formula & space group & system & functional & remark & result \\
\hline
zincblende Si$_{0.5}$Ge$_{0.5}$ & F-43m, No. 216 & $\mathrm{B_{Si}}$-$\mathrm{V_{Si}}$ associate, an ordered alloy, charge -1, spin 1, about Cs symmetry, nucleus: Ge with 3 Si at 2.42 to 2.43 Å, 3.54 Å from the atom with the most spin, mean of 2 alike & HSE06 & the isotropic part lacks core polarization & principal HFCC A(⁷³Ge), smallest in magnitude -94.9 MHz; ⁷³Ge principal hyperfine coupling constant of intermediate magnitude -95.3 MHz; largest-magnitude principal value of the ⁷³Ge hyperfine tensor -117 MHz \\
p-OSG (SiCOH) with 2 CH3 per 3 Si (cell composition Si$_{27}$C$_{18}$O$_{45}$H$_{54}$) & - & one HCl molecule, bottleneck of one cell, d(center–nearest atom) = 3.03 Å in the unperturbed host, guest–host d$_{min}$ = 2.36 Å for H···H & PBE0-D3(BJ) on r²SCAN+rVV10 geometries & not checked against measurements; the glass is a bond-switching model; the gas only turns or shifts at the saddle; the top is approximate, as no saddle converged & E$_{TS}$ − E$_{gas}$ for permeation (TS: highest point of the easiest path through the glass, gas: free-gas reference state) -0.24 eV; E$_a$ for diffusion (highest transition state on the easiest route through the glass vs. the most stable site) 0.19 eV \\
AlAs & F-43m, No. 216 & H_i at a (110) anti-phase boundary (APB), after a lateral shift from the ideal structure, charge state +1 & HSE06 on r²SCAN geometries & not checked against measurements & defect–fault interaction energy at the energetically preferred fault site, negative if attractive -1.490 eV \\
fluorinated alpha-Al$_2$O$_3$(0001), 15.3 F/nm² & - & reaction Al* + 3 F* + 3 HCl(g) → Al vacancy + AlCl3(g) + 3 HF(g) at a top Al atom (originally bonded to 3 O and 3 F), 1.37 nm^2 surface supercell & ωB97M-V//r²SCAN+rVV10 & r2SCAN+rVV10 missed its lab check on which materials etch & overall reaction energy, normalized per atom removed 5.33 eV \\
a-InGaZnO$_4$ (cooling rate 3 K/ps) & - & In atom (bonded to 5 O; to 6 O without the defect; 1.89 Å from the defect) at an O vacancy (charge 0; the missing O was bonded to 2 In and 1 Zn; nearest metals Zn at 1.6 Å, In at 1.9 Å, In at 1.9 Å, Ga at 3.3 Å and Zn at 3.6 Å) & LAK on r²SCAN geometries & such values missed their lab check, which had only other elements; a learned potential made the glass & ¹¹⁵In nuclear quadrupole coupling constant (C_Q) 141 MHz \\
hydrogenated a-SiCN containing 21 atom % H (Si$_{46}$N$_{32}$C$_{26}$H$_{28}$ supercell) & - & one N2 molecule & rev-vdW-DF2 on r²SCAN+rVV10 geometries & not checked against measurements; the glass is a bond-switching model; for the intact gas, which may also react with the glass; in some cells counted from a lower form of the glass & ΔE$_{sol}$ (free gas → lowest-energy site, negative if exothermic, median over 5 cells) -0.24 eV \\
layered hexagonal (held flat) AlN with La on 16.7% of the cation sites & - & clamped to the wurtzite phase's (0001) plane at -1% biaxial strain, one quasi-random Al40La8N48 cell & PBEsol & not checked against measurements & relative energy with respect to the wurtzite film 443.3 meV per formula unit \\
TiN(100) (clean surface) & - & tricarbonyl(trimethylenemethane)ruthenium adsorbed on a full inhibitor layer of acetylacetone (enol) (bound by Hacac → C5H7O2* + ½ H2; 3.4 per nm²), less one molecule per cell,, simulation cell cross-section 1.78 nm² & optB88-vdW//r²SCAN+rVV10 & not checked against measurements; its electronic state is in doubt & adsorption energy for molecular (undissociated) adsorption, negative if favorable -0.50 eV \\
gas-phase dissociative electron attachment e⁻ + ZrMe4 → ZrMe3⁻ + CH3 & - & - & CCSD(T)//ωB97X-D3(BJ) & not checked against measurements & thermochemical threshold E$_{th}$(0 K) 2.53 eV \\
polar orthorhombic (Pca21) ZrO2 with Ba on 6.25% of the cation sites and compensating vacancies on 3.12% of the O sites & - & (111) film at +2% biaxial strain, one quasi-random Zr30Ba2O62 cell & LDA & not checked against measurements; the polar phase is strongly distorted & unit-cell edge length a 5.235 angstrom; lattice parameter b 5.057 angstrom; c lattice parameter 5.130 angstrom \\
amorphous HfF$_4$ (a-HfF$_4$) & - & reaction Hf(NH3)* + 4 F* → Hf vacancy + HfF4(NH3)(g) at a top Hf atom (originally bonded to 6 F), 1.39 nm^2 surface supercell & rev-vdW-DF2//r²SCAN+rVV10 & not checked against measurements; one site of one small amorphous model & energy cost of releasing the etch product from the surface into the gas phase 2.78 eV \\
gaseous Mg(CF3)2⁻ & - & doublet, anion of: bis(trifluoromethyl)magnesium & ωB97X-D3(BJ) & - & distance from the magnesium centre to a ligand carbon atom 2.223 angstrom; C–Mg–C valence angle 112 ° \\
MoSi$_2$ & I4/mmm, No. 139 & point defect $\mathrm{Mg_{Mo}}$ & RPBE & not checked against measurements & relative formation energy of Mg (most stable site = 0) under extreme Mo-rich conditions, at which a native defect forms at no energy cost 5.43 eV; relative formation energy of Mg (most stable site = 0) under extreme Si-rich conditions, at which a native defect forms at no energy cost 0.00 eV; formation energy above that of the most favorable Mg site, for chemical potentials at the middle of their allowed range 1.41 eV \\
amorphous HfO$_2$ with 6.7×10¹⁴ OH/cm² & - & MoCl5 adsorbed on a full inhibitor layer of 3-hexyne (bound by hexyne + H* → C6H11*; 2.5 per nm²), less one molecule per cell,, simulation cell cross-section 1.19 nm² & transition-state theory on optB88-vdW//r²SCAN+rVV10 & not checked against measurements; one patch of a glass that a learned potential made; with estimated vibrations & Arrhenius activation energy of molecular desorption at 400 °C 1.43 eV; log10 of the molecular desorption rate constant in s⁻¹ at 250 °C 5.0; log10 of the molecular desorption rate constant in s⁻¹ at 400 °C 8.0; log10 of the molecular desorption rate constant in s⁻¹ at 550 °C 10.0 \\
reaction Ru(C2H5)Cp(CO)2(g) + 7 O2(g) → Ru(s) + 7 CO2(g) + 2 CO(g) + 5 H2(g) & - & - & r²SCAN+rVV10//rev-vdW-DF2 & this method missed its lab check, putting depositions too far uphill & electronic energy change of the reaction, ΔE -24.90 eV; ΔG$_{rxn}$ (200 °C, each gas at 1 bar) -29.11 eV; ΔG$_{rxn}$ (300 °C, each gas at 1 bar) -29.82 eV; ΔG$_{rxn}$ (400 °C, each gas at 1 bar) -30.54 eV \\
gas-phase reaction Hf(CH3O)(MeCp)2(CH3) + C6H5OH → Hf(OC6H5)(CH3O)(MeCp)2 + CH4 & - & second reactant: a molecular model of a phenolic hydroxyl; surface modeled: an oxidised carbon mask, or a resist & transition-state theory with Eckart tunneling on r²SCAN-D4//ωB97X-D3(BJ) & not checked against measurements & log10 rate constant (cm3 molecule-1 s-1, 100 °C, high-P limit) -19.3; log10 rate constant (cm3 molecule-1 s-1, 200 °C, high-P limit) -18.8; log10 rate constant (cm3 molecule-1 s-1, 300 °C, high-P limit) -18.4; log10 rate constant (cm3 molecule-1 s-1, 400 °C, high-P limit) -18.1 \\
alpha-quartz SiO$_2$ & - & $\mathrm{V_{Si}}$-$\mathrm{H_{i}}$ associate, charge -3, C1 symmetry, local vibrational mode: the 2nd highest of 3, a bend or wag of H across its bond to O & RPBE at r²SCAN's lattice & may depend on the cell's size and k-points; may lie within the host's longitudinal optical band & vibrational frequency in the harmonic approximation 1234 cm-1 \\
Pca21-phase HfO$_2$ doped with 6.25% Al and 6.25% Sc (cation-site basis) and containing 3.12% compensating O vacancies (O-site basis) & - & unstressed, one Hf$_{28}$Al$_2$Sc$_2$O$_{62}$ SQS, uniform polarization inversion, polar → tetragonal → reversed polar & HSE06 on r²SCAN+rVV10 geometries & the tetragonal structure is distorted & calculated band gap (at the transition state) 5.60 eV \\
decomposition of chemisorbed or physisorbed CH$_2$CH to surface-bound CH$_2$C and H on Al/Rh-terminated RhAl(110) & - & - & rev-vdW-DF2 & - & C-H bond length in the transition state (breaking bond) 1.71 angstrom; absolute value of the transition-state imaginary frequency, frozen slab 669 cm-1; net atomic Bader charges summed over the adsorbate in the transition state -0.87 e; zero-point energy correction to the forward activation energy -0.13 eV \\
CH$_2$CHCHO* on Cu(111) & - & - & detailed balance with unit sticking on r²SCAN+rVV10//rev-vdW-DF2 & the same calculation in rev-vdW-DF2 missed its lab check on binding energies & lg(k$_{des}$/s⁻¹) at T = 200 °C 4.4; lg(k$_{des}$/s⁻¹) at T = 300 °C 6.7; lg(k$_{des}$/s⁻¹) at T = 400 °C 8.3 \\
gas-phase protolysis IrCp(CO)2 + HCOOH → Ir(HCOO)(CO)2 + CpH & - & - & ωB97X-D3(BJ) & - & first reactant's reacting Ir–C bond length 2.24 angstrom; MBO of the reacting Ir–C bond in reactant 1 1.81; Hirshfeld stockholder charge of the first reactant's iridium atom 0.04 e; length of the reacting H–O bond in the second reactant 0.97 angstrom; Mayer's bond order for the reacting hydrogen-oxygen bond in the second-listed reactant 0.95 \\
amorphous Ta$_2$O$_5$ with 4.7×10¹⁴ OH/cm² & - & MoCl5 adsorbed on a full inhibitor layer of bis(dimethylamino)dimethylsilane (bound by SiMe2(NMe2)2 + H* → SiC4H12N* + C2H7N; 3.1 per nm²), less one molecule per cell,, cell footprint 1.27 nm², gas pressure set to 10 Pa & transition-state theory on r²SCAN+rVV10 & not checked against measurements; one patch of a glass that a learned potential made; the adsorbed precursor is ionized, so this holds only at about one per cell; the slab has a lower form; with estimated vibrations & base-10 logarithm of the equilibrium fractional coverage of the intact adsorbate at 400 °C, without reactions -6.0 \\
LaTe$_3$ & Cmcm, No. 63 & r²SCAN geometry, a < c < b setting & HSE06 & without dispersion, so weakly bound layers or chains may lie too far apart & G/A (ballistic) across (111) 0.388 ×10¹⁵ S/m² \\
Al(N(CH$_3$)$_2$)2Cl* → Al(N(CH$_3$)$_2$)2* + Cl* on the Al-terminated Al$_3$Ta(110) surface & - & - & harmonic transition-state theory on RPBE//rev-vdW-DF2 & - & log10 of the forward rate constant in s⁻¹ at 200 °C 8.0; log10 of the forward rate constant in s⁻¹ at 300 °C 8.9; log10 of the forward rate constant in s⁻¹ at 400 °C 9.6; 300 °C reverse rate constant per site at unit coverages, log10(k/s⁻¹) 11.4; log10 of the reactive sticking coefficient at 300 °C 0.0 \\
inward migration of atomic oxygen at the (110) surface of rhodium & - & 1.6 × 10¹⁴ O atoms/cm², migration from the most favorable site no deeper than 2.15 Å to the most favorable one 2.15–4.3 Å deep & r²SCAN+rVV10 + harmonic transition-state theory on rescaled rev-vdW-DF2 geometries and vibrations & - & log10 k (k in s⁻¹) at 200 °C -1.1; log10 k (k in s⁻¹) at 300 °C 1.4; log10 k (k in s⁻¹) at 400 °C 3.1 \\
the gas-phase ion-pair formation e⁻ + CrBr → Cr⁺ + Br⁻ + e⁻ & - & - & ωB97M-V//ωB97X-D3(BJ) & not checked against measurements & thermochemical threshold E$_{th}$(0 K) 6.81 eV \\
amorphous 5:1:3 indium-gallium-zinc oxide & - & O atom (bonded to 3 In and 1 Zn at 1.92 to 2.48 Å), undefected host, quenched structure no. 2 & r²SCAN with semicore states & such values missed their lab check; a learned potential made the glass & oxygen-17 quadrupolar coupling C_Q 2.79 MHz \\
gaseous RuCl4⁺ & - & doublet, cation of: ruthenium tetrachloride & ωB97M-V//ωB97X-D3(BJ) & - & E$_{el}$(quartet) − E$_{el}$(doublet) 0.36 eV \\
a-In-Zn-O (cation ratio In:Zn = 1:3) & - & O atom (bonded to 4 Zn; 4.00 Å from the defect) at interstitial H (charge +1; as a hydroxyl; nearest metals Zn at 2.4 Å, Zn at 2.5 Å, Zn at 2.6 Å, In at 2.7 Å and Zn at 2.8 Å) & HSE06 on r²SCAN geometries & such values missed their lab check; a learned potential made the glass; includes a lasting rearrangement of the glass & oxygen-17 quadrupolar coupling C_Q 3.15 MHz \\
single Pt atom on suspended single-layer 1T-PtSe$_2$ with one V_Se in the top face & - & - & rev-vdW-DF2 on r²SCAN+rVV10 geometries & not checked against measurements & energy barrier for penetration through the sheet from above, measured from the landing site 2.84 eV; penetration barrier from below, relative to the landing site 0.83 eV \\
free-standing SnO$_2$ in the rutile structure (P42/mnm, (101) slab, thickness = 6 cation layers) & - & surface loading of 1 NH$_3$ for every 27 Å² of each face & r²SCAN+rVV10 & not checked against measurements; sensitive to the arrangement of H; the k-mesh can miss a band edge & χ (bulk CBM, two-surface average) 3.54 eV \\
Si-N bond breaking in silicon nitride (modeled by the cluster Si(NH$_2$)$_3$-NH$_2$) by an aqueous HF/HOAc etchant & - & microsolvated by 3 additional H2O, c(preassociated etchant) = 1 mol/L, competing associative path, not the lowest path found & LC-ωPBE-D3(BJ)/SMD//B3LYP-D4 & this method missed its lab check; ωB97M-V's Si-N barriers are far below those from measured etch rates & Gibbs free energy barrier at 25 °C (largest rise from the reactants or any preceding minimum) 44.1 kJ/mol \\